Simulation summary

## isolated neutral Mn–Pb atom pair, for the lowest-energy unrestricted determinant found
scalar-relativistic r²SCAN results
expectation value of the total spin-squared operator S² at r = 1.4 Å: 1.78
expectation value of the total spin-squared operator S² at r = 1.5 Å: 4.48
expectation value of the total spin-squared operator S² at r = 1.6 Å: 4.45
expectation value of the total spin-squared operator S² at r = 1.8 Å: 4.55
expectation value of the total spin-squared operator S² at r = 2 Å: 4.90
expectation value of the total spin-squared operator S² at r = 2.2 Å: 5.21

## bare TiSi2(001) in the C54 phase, reaction Ru(tmm)(CO)3 → Ru(tmm)(CO)2* + CO* (Ru(tmm)(CO)3 = tricarbonyl(trimethylenemethane)ruthenium) at a full inhibitor layer of butylphosphonic acid (bound by BuPO3H2 → PC4H10O3* + H*; 3.8 per nm²), less one molecule per cell,, 1.57 nm² slab cell, gas phase at 10 Pa
transition-state theory on r²SCAN+rVV10 results
remark: not checked against measurements; a surface atom is drawn up, over an unknown barrier; from a constrained structure, not a true saddle; the product can fall back, so it assumes a further step that takes 1 s; the slab has a lower form; with estimated vibrations
log₁₀ of the net reaction rate per surface site (s⁻¹) at 150 °C, side reactions ignored: -16.2
log₁₀ of the net reaction rate per surface site (s⁻¹) at 250 °C, side reactions ignored: -16.0
log₁₀ of the net reaction rate per surface site (s⁻¹) at 350 °C, side reactions ignored: -15.9

## surface reaction TiCl4(ads) + AlH2(ads) → AlH2Cl(ads) + TiCl3(ads) on Al-terminated Al3Ti(110)
optB88-vdW//rev-vdW-DF2 results
remark: this method puts whole depositions too far uphill
ΔE_rxn (species adsorbed separately): 0.10 eV

## Cu (space group Fm-3m), Ni migration by the vacancy mechanism, path: the lowest for long-range travel, on Cu's site, paired with a vacancy of Cu
DFT (PBEsol) results
remark: a rival form or path lies close; this method missed its lab check
Em(ΔV/V0 = -1.5%, hydrostatic strain): 1.162 eV
Em(ΔV/V0 = +1.5%, hydrostatic strain): 1.112 eV
minimum hopping barrier among orientations at ε_biaxial = -2% in the (111) plane: 1.176 eV
minimum hopping barrier among orientations at ε_biaxial = +2% in the (111) plane: 1.069 eV
lowest migration barrier over all orientations with uniaxial stress along [100] giving -1% strain: 1.105 eV
lowest migration barrier over all orientations with uniaxial stress along [100] giving +1% strain: 1.071 eV

## Ga vacancy in freestanding monolayer GaSe
rev-vdW-DF2 results
remark: not checked against measurements
neutral-state formation energy with the Ga chemical potential set to elemental solid Ga: 2.62 eV
zero-charge formation energy in Ga-rich growth conditions: 2.62 eV
zero-charge formation energy in Se-rich growth conditions: 1.56 eV

## α-quartz SiO2 (space group P3_221), Cu_i–C_Si center, charge +1, C2 symmetry, local vibrational mode: the 4th highest of 4, in a phonon gap
r2SCAN meta-GGA results
remark: its lab check passed, but had no case like this; the structure may be metastable in r2SCAN
ν_harm: 921 1/cm
ω_harm (¹²C → ¹³C at the defect's C): 904 1/cm

## pristine am-InGaZnO4 surface, surface Zn atom (bonded to 4 O; 1.8 Å below the adsorbate-free surface's top heavy atom) beside reacted GaEt3 (split into C4H10Ga (on O) and C2H5 (on Ga)), adsorbate coverage of 0.86 per nm²
HSE06 ΔSCF on r²SCAN+rVV10 geometries results
remark: its lab check passed, but had no case like this; one small patch, and a learned potential made the glass; other products may be lower
Zn 2p3/2 binding energy shift relative to the substrate peak: 0.33 eV

## monoclinic ZrO2 (space group P2_1/c), Pb_Zr defect, ground-state configuration in each charge state
HSE06 hybrid DFT results
remark: the supercell may bias an open shell's anisotropy; not checked against measurements
thermodynamic transition level ε(+1/0) relative to the valence band maximum at a hydrostatic volumetric strain of -1.5%: 0.302 eV
thermodynamic transition level ε(+1/0) relative to the valence band maximum at a hydrostatic volumetric strain of +1.5%: 0.343 eV
thermodynamic transition level ε(+1/0) relative to the valence band maximum under -2% biaxial strain in the (001) plane: 0.371 eV
thermodynamic transition level ε(+1/0) relative to the valence band maximum under +2% biaxial strain in the (001) plane: 0.343 eV
(+1/0) charge transition level above the VBM at -1% strain under uniaxial stress along [100]: 0.328 eV
(+1/0) charge transition level above the VBM at +1% strain under uniaxial stress along [100]: 0.321 eV

## gas-phase dissociative ionization e⁻ + MoCl(OMe) → Mo(OMe) + Cl⁺ + 2 e⁻
PBE0-D3(BJ)//ωB97X-D3(BJ) results
remark: not checked against measurements
thermochemical threshold at 0 K: 17.25 eV

## Mo(110), with half a layer of O in threefold hollows (2×1), surface Mo atom (bonded to 10 Mo, and to Cl and Ti of the adsorbate; 1.1 Å below the adsorbate-free surface's top heavy atom) beside reacted TiCl4 (split into Cl2Ti (on Mo and O) and 2 × Cl (on Mo)), coverage 0.89 per nm²
r²SCAN+rVV10 results
remark: other products may be lower
smallest bond length d(Mo–Mo): 2.53 Å
largest bond length d(Mo–Mo): 3.26 Å
d(Mo–Cl_ads): 2.53 Å
d(Mo–Ti_ads): 3.13 Å

## interstitial H in non-crystalline In-Zn oxide of metal ratio In:Zn = 2:1, model 2 (168 atoms/cell)
r2SCAN meta-GGA results
remark: a learned potential made the glass; the activation energy is too high, to judge by measurements
macroscopic migration barrier, highest saddle on the easiest long-range path minus deepest-site energy, q = +1: 1.34 eV

## a free-standing (100) film of 6 cation layers cut from polar orthorhombic (Pca21) HfO2, polar axis c, 1×2 cell, bare
r²SCAN+rVV10 results
remark: the same calculation in HSE06 missed its lab check; the k-mesh can miss a band edge
ionization energy (IE) from the bulk VBM to the mean vacuum level of the two faces: 8.03 eV